Computed values

Formula & Space group & Case & Functional & Remark & Calculated direct band gap [eV] & ΔE vs. the undeformed cell [meV per atom] & Uniaxial tensile stress (negative in compression) [GPa] \\
\hline
K3NaMoWO8 & P3m1 & +1% uniaxial strain along [11-20] & HSE06 & doubtful: the cells may differ in a second way, such as a distortion that only some of them made, so their differences needn't come from the stated change & 6.364 & 0.006 & 0.149 \\
HgZnSeS & Cc & -2.4% uniaxial strain along [010] & HSE06 & - & 1.265 & 2.938 & -1.607 \\